DFT results

1. Heusler LiAg2In (Fm-3m): PBE+D3(BJ) bulk modulus 74 GPa
2. Bi2TiCrO8 (I-4): PET-MAD-S 1.6 (machine-learned potential) bulk modulus 124 GPa
3. wurtzite SiGe (P63mc): r2SCAN+rVV10 bulk modulus 86 GPa
4. Mg3Bi (Pm-3m): GGA-PBEsol bulk modulus 43 GPa
5. C15 CaAl2: r²SCAN bulk modulus 60 GPa [lab value: bulk modulus = 47 GPa]
6. RuFeTe2Se2 (P2/m): GGA-PBE (remark: doubtful) bulk modulus 107 GPa
7. TaTiCrC (P-3m1): PET-OMat-S (machine-learned potential) bulk modulus 200 GPa
8. Fe3Mn (R-3m): MACE-MPA-0 (machine-learned potential) bulk modulus 128 GPa
9. GaAlPBi (Pmm2): SevenNet-0 (machine-learned potential) (remark: doubtful: it relaxed to a cell whose proportions differ from the given one's by over 8%) bulk modulus 46 GPa
10. Hf3V2N5 (R-3m): MACE-MPA-0 (machine-learned potential) bulk modulus 241 GPa
11. rock-salt KBr (Fm-3m): TPSS bulk modulus 12 GPa [lab value: bulk modulus = 14.64 GPa (NaCl structure, ultrasonic)]
12. ZrSi5C2Ge4 (Pm): PET-MAD-S 1.6 (machine-learned potential) bulk modulus 92 GPa